Computed values

formula, space group, case, method, result
NbTaTi2Si4, "Pmmm, #47", -, LDA (VWN), density of states within about 0.2 eV of the Fermi energy 0.482 states/eV per atom
HfS2 (hafnium disulfide), -, 2D form, SevenNet-0 (machine-learned potential), lowest zone-centre optic mode frequency (negative when imaginary) 149.2 cm^-1